Simulation summary

Within r2SCAN+rVV10 with HSE06 band edges, β-ZrMo2O8(001) grown on cubic GaAs(110) is found to have a valence offset (film less substrate) of -3.87 eV and a conduction offset (film less substrate) of -0.843 eV.
amorphous HfSiO4 with a W overlayer was studied in DFT-r2SCAN (remark: a learned potential made the glass), where its work function of the parted electrode equals 4.21 eV and its unrelaxed work of separation equals 1.94 J/m².
Within r2SCAN+rVV10 with HSE06 band edges, a film of orthorhombic PtSi(101) on trigonal CaCd2P2(0001) (remark: this method failed a lab check: a barrier's change between two metals on one substrate) is found to have an electron barrier of 1.07 eV and a hole barrier of 0.545 eV.
Within r2SCAN+rVV10, fcc Pt(100) deposited on hexagonal InN(10-10), lattice match 3 (remark: this method failed a lab check: work of separation) is found to have a work of separation of 2.83 J/m².